Simulation summary

| Formula | Symmetry | System | Functional | Remark | Result |
|---|---|---|---|---|---|
| Ca2GaTe4 | #11 | on the lattice of Ba2GaTe4 | HSE | - | calculated band gap Eg 0.0 eV |
| CdPb4Te5 | #12 | - | DFT-LDA | doubtful: the gap is so narrow that the bands may be inverted | CBM effective mass 0.13 m0 |
| W3MoO12 | I4mm | +2.4% uniaxial strain along [100] | evGW0@r2SCAN | - | strong-absorption onset (α = 10 μm⁻¹) 2.300 eV; spectral reflectance at 589 nm 25.85 %; RI at 589 nm 3.054; RI at 193 nm 1.206; extinction coefficient at 193 nm 1.246 |
| AlBN2 | #160 | - | SCAN | - | atomic volume 8 Å³/atom |
| C6H23N3NiO7Se | #2 | - | PBEsol+DMFT | - | largest persistent d-electron local moment in the paramagnet 1.858 μB; maximum short-time (τ = 0) d-shell moment 1.897 μB |
| B3V | #166 | - | DFT-LDA | - | density of states within about 0.2 eV of the Fermi energy 0.170 states/eV per atom |
| Ge3S4Sn | #47 | at 1 GPa | r²SCAN | - | a 3.863 Å; b lattice parameter 5.484 Å; c lattice constant 7.759 Å; density ρ 4.697 g/cm3; mean nearest-neighbour (NN) spacing 2.699 Å; d_min(Sn–first shell) 2.742 Å |
| Al3PtW2 | #166 | - | HSEsol+SOC | - | calculated band gap Eg 0.0 eV |